DFT results

formula & symmetry & theory & enthalpy of formation [eV/atom] \\
\hline
Lu$_{2}$PdAl$_{6}$ & P$\bar{3}$m1 & PET-MAD-S 1.6 (machine-learned potential) & -0.56 \\